Compound; Symmetry; Functional; Remark; Result
InGa4P5; I-4m2; r2SCAN+D4; without LO-TO splitting; maximum zone-center phonon frequency (no LO-TO splitting) 386 cm-1
Ag2 Cd2 K2 S3 Se1; P1; vdW-DF3-opt2; doubtful: it includes the strain energy of another functional's geometry; alloy formation enthalpy from the P2/c parent compounds KAgCdSe2 and KAgCdS2 1.405 meV/atom